r2SCAN run on NbFe3Ni12 (Im-3m) finished: shear modulus G = 99 GPa, elastic modulus (E) = 259 GPa
r2SCAN run on PtLa4Si5O18 (P1) finished: shear modulus G = 35 GPa, elastic modulus (E) = 92 GPa
r2SCAN run on BiY3Te2 (C2/m) finished: shear modulus G = 32 GPa, elastic modulus (E) = 81 GPa
r2SCAN run on ErCu4Be (P-6m2) finished: shear modulus G = 45 GPa, elastic modulus (E) = 121 GPa
r2SCAN run on Ti4V3Mn5 (Amm2) finished: shear modulus G = 73 GPa, elastic modulus (E) = 179 GPa
r2SCAN run on CuIr2Tb2 (Immm) finished: shear modulus G = 40 GPa, elastic modulus (E) = 110 GPa
r2SCAN run on InRh2La2 (C2/c) finished: shear modulus G = 15 GPa, elastic modulus (E) = 42 GPa
PBEsol run on pyrite-type zinc diselenide finished: shear modulus G = 30 GPa, elastic modulus (E) = 79 GPa
r²SCAN+rVV10 run on C6O3N6 (P63/m) finished: shear modulus G = 6 GPa, elastic modulus (E) = 17 GPa
r2SCAN run on Ti3Mn2Au (P-3m1) finished: shear modulus G = 24 GPa, elastic modulus (E) = 67 GPa
PBEsol run on Zn3Ta (Pm-3m) finished: shear modulus G = 83 GPa, elastic modulus (E) = 211 GPa
r2SCAN run on FeNd3O6 (Cmc2_1) finished: shear modulus G = 55 GPa, elastic modulus (E) = 145 GPa
r²SCAN+rVV10 run on CoEr2Ge6 (Amm2) finished: shear modulus G = 60 GPa, elastic modulus (E) = 149 GPa
r2SCAN run on Sc2MgSi2O8 (P2_1/c) finished: shear modulus G = 65 GPa, elastic modulus (E) = 165 GPa
r2SCAN run on Pd3Bi2Se2 (C2/m) finished: shear modulus G = 14 GPa, elastic modulus (E) = 40 GPa
r²SCAN+U+rVV10 run on Ni2BiSbO6 (P-1) finished: shear modulus G = 75 GPa, elastic modulus (E) = 192 GPa
r²SCAN+rVV10 run on Ga2Cd2Se5 (P2_1) finished: shear modulus G = 20 GPa, elastic modulus (E) = 50 GPa
r²SCAN+rVV10 run on Nd4O4Se3 (Amm2) finished: shear modulus G = 33 GPa, elastic modulus (E) = 89 GPa
r²SCAN+rVV10 run on NiTaK2Se4 (C2/c) finished: shear modulus G = 10 GPa, elastic modulus (E) = 26 GPa
r2SCAN run on Au3Ag5S4 (P1) finished: shear modulus G = 7 GPa, elastic modulus (E) = 19 GPa
r2SCAN run on garnet-type Y2Sr3Ge3O12 finished: shear modulus G = 56 GPa, elastic modulus (E) = 145 GPa
r²SCAN+U run on Mn3TeO8 (P1) finished: shear modulus G = 85 GPa, elastic modulus (E) = 221 GPa
r2SCAN run on Co14FeMn (Cmmm) finished: shear modulus G = 105 GPa, elastic modulus (E) = 269 GPa
r²SCAN+rVV10 run on In4Se3S2 (C2/m) finished: shear modulus G = 21 GPa, elastic modulus (E) = 54 GPa
r²SCAN+rVV10 run on Pd2CuAl4 (P4/mmm) finished: shear modulus G = 54 GPa, elastic modulus (E) = 143 GPa
r²SCAN+rVV10 run on arsenic monosulfide (AsS) (Pbcn) finished: shear modulus G = 16 GPa, elastic modulus (E) = 39 GPa
r2SCAN run on Ga3Sc10Sb3 (P-62m) finished: shear modulus G = 58 GPa, elastic modulus (E) = 141 GPa
r2SCAN run on Fe13Ge2 (P-1) finished: shear modulus G = 75 GPa, elastic modulus (E) = 196 GPa
r2SCAN run on CuMn3La2Ge4 (P-4m2) finished: shear modulus G = 55 GPa, elastic modulus (E) = 136 GPa
r2SCAN run on CrBa24Si7O40 (I-4m2) finished: shear modulus G = 40 GPa, elastic modulus (E) = 104 GPa
r2SCAN run on zinc orthotitanate (Zn2TiO4) (Imma) finished: shear modulus G = 65 GPa, elastic modulus (E) = 174 GPa
r2SCAN run on Mo2PrKO8 (C2/c) finished: shear modulus G = 29 GPa, elastic modulus (E) = 77 GPa